Computed values

rhombohedral Ca2P2Se6 (space group R-3), 300 K; r²SCAN+rVV10; median vg of heat-carrying phonons along the direction of lowest κ 1.2 km s⁻¹; median lifetime of heat-carrying phonons along the direction of lowest thermal conductivity 33 ps
rhombohedral B2BaGeO6 (space group R-3), 300 K; DFT (r2SCAN); κ-weighted median phonon group velocity for transport along the most conductive direction 2.5 km s⁻¹; median relaxation time of heat-carrying phonons along the highest-κ direction 11 ps
trigonal Cl2SiY2 (space group P-3m1), 600 K; r²SCAN+rVV10; median vg of heat-carrying phonons along the direction of lowest κ 1.1 km s⁻¹; median lifetime of heat-carrying phonons along the direction of lowest thermal conductivity 20 ps
orthorhombic ErISe (space group Pmmn), 300 K; r²SCAN+rVV10; median vg of heat-carrying phonons along the direction of lowest κ 0.75 km s⁻¹; median lifetime of heat-carrying phonons along the direction of lowest thermal conductivity 19 ps
CaBi2O4 (space group C2/m), at 300 K; DFT (r2SCAN); κ-weighted median phonon group velocity for transport along the most conductive direction 2.0 km s⁻¹; median relaxation time of heat-carrying phonons along the highest-κ direction 5.1 ps
rhombohedral CrSe3Si (space group R-3), 300 K; r²SCAN+rVV10; κ-weighted median phonon group velocity for transport along the most conductive direction 2.4 km s⁻¹; median relaxation time of heat-carrying phonons along the highest-κ direction 38 ps
AgCrO2F2 (space group P21/m), at 300 K; r²SCAN+U; κ-weighted median phonon group velocity for transport along the most conductive direction 2.0 km s⁻¹; median relaxation time of heat-carrying phonons along the highest-κ direction 0.82 ps
orthorhombic LaMoO4 (space group Cmcm), 600 K; r²SCAN+U; κ-weighted median phonon group velocity for transport along the most conductive direction 2.6 km s⁻¹; median relaxation time of heat-carrying phonons along the highest-κ direction 1.8 ps
monoclinic O2Pb (space group C2/m), 600 K; DFT (r2SCAN); κ-weighted median phonon group velocity for transport along the most conductive direction 2.0 km s⁻¹; median relaxation time of heat-carrying phonons along the highest-κ direction 6.1 ps
C49-Si2Ti, 600 K; DFT (r2SCAN); median vg of heat-carrying phonons along the direction of lowest κ 3.2 km s⁻¹; median lifetime of heat-carrying phonons along the direction of lowest thermal conductivity 4.2 ps
BaYCuCoO5 (space group P4mm), at 300 K; r²SCAN+U; median vg of heat-carrying phonons along the direction of lowest κ 2.0 km s⁻¹; median lifetime of heat-carrying phonons along the direction of lowest thermal conductivity 15 ps
Zr2TeS3 (space group C2/m), at 300 K; r²SCAN+rVV10; median vg of heat-carrying phonons along the direction of lowest κ 1.3 km s⁻¹; median lifetime of heat-carrying phonons along the direction of lowest thermal conductivity 44 ps